Computed values

Compound  Symmetry  Functional  Remark  Magnetization M [μB per atom]
trigonal Li5Cu9Al2Si4  P3m1  r²SCAN  -  0.0
rhombohedral HgPdF6  R-3  r²SCAN  -  0.0
monoclinic NaBa2Te3  C2/m  r2SCAN+rVV10  -  0.0
tetragonal BaPdS6  P42/m  r2SCAN+rVV10  -  0.0
tetragonal Mg3MnO4  I4/mmm  r2SCAN+U  -  0.0
Ni5Si3  Pbam  GGA-PBE  -  0.0
tetragonal RbMnAs  P4/nmm  HSE  -  0.0
rhombohedral Sr3NiInO6  R-3c  r²SCAN  the magnetic order is undecided  0.1
monoclinic TlCoMn3O8  Cm  r2SCAN+rVV10  -  0.0
monoclinic Cs2CrTiCl6  C2/m  r²SCAN  the magnetic order is undecided  0.0
orthorhombic LiRhGe  Pnma  r²SCAN  -  0.0
Ni5O6  P4/mmm  r2SCAN+U  -  0.0
tetragonal VW8  I4/mmm  r²SCAN  -  0.0
hexagonal Pt3Tl2Sb  P-6m2  r2SCAN+rVV10  -  0.0
hexagonal rhenium trioxide (ReO3)  P63/mmc  GGA-PBE  -  0.0
monoclinic Na2CrMn3P3  C2/c  r²SCAN  -  0.0
Li5Tl2  R-3m  GGA-PBE  -  0.0
monoclinic Y2PtTl  P21/m  r²SCAN  -  0.0
orthorhombic RhPS  Pca21  r²SCAN  -  0.0
AlB2-type beryllium diboride  -  r²SCAN  -  0.0
orthorhombic Zr3Fe2H8  Cmmm  r²SCAN  -  0.0
TiTaB3  Cmcm  GGA-PBE  -  0.0
trigonal CsSb(PO4)2  P-3  r2SCAN+rVV10  -  0.0
hexagonal zinc hydroxyfluoride (Zn(OH)F)  P63mc  r2SCAN+rVV10  -  0.0